Calculated properties

amorphous indium gallium oxide with an atomic In:Ga ratio of 1:5, Ga atom (bonded to 4 O; 3.60 Å from the defect) at interstitial H (charge -1; as H on metal; nearest metals Ga at 1.5 Å, In at 2.3 Å, Ga at 2.3 Å, Ga at 3.5 Å and Ga at 3.5 Å) by HSE06 on r2SCAN geometries (remark: such values missed their lab check; a learned potential made the glass; usually not the lowest form at this charge; includes a lasting rearrangement of the glass) => gallium-71 quadrupolar coupling C_Q 27.3 MHz
interstitial Ga near the interface of amorphous Al2O3 on amorphous InGaZn4O7, 1.0 Å into the amorphous InGaZn4O7 from interface 1, bonded to 5 O at charge +3, bonded to 3 O + 1 Zn at charge +1, Fermi level at the VBM of amorphous InGaZn4O7, against α-Ga by HISS (remark: one site in one model; includes a wider rearrangement of the stack; the defect moves or rebonds away from this site; a hybrid's energy for a metal is a doubtful reference; not checked against measurements) => defect formation energy E_f for q = +3 -9.63 eV, defect formation energy E_f for q = +2 -5.26 eV, defect formation energy E_f for q = +1 -2.72 eV
bare Ge(100) p(2×2) surface with tilted dimers, Mo atom (bonded to O and 4 Cl) of intact adsorbed MoOCl4, coverage 0.78 per nm² by HSE06 ΔSCF on r2SCAN+rVV10 geometries (remark: not checked against measurements; at best metastable, as a reacted form is lower; less sure, as electrons probably drifted into a level that the hole pulls down; less sure for a transition metal in a compound) => ΔBE(Mo 3d5/2) vs. Mo bonded to O and 4 Cl in MoOCl4(g) -5.27 eV
3MS on a bare Ta(110) slab, coverage 0.81 per nm², reacted: split into SiC3H9 (on Ta) and H (on Ta), 1 Si-H bond opened by r2SCAN+rVV10 (remark: this method missed its lab check; other products may be lower) => adsorption energy with surface reaction, referenced to the gas-phase molecule (exothermic negative) -2.54 eV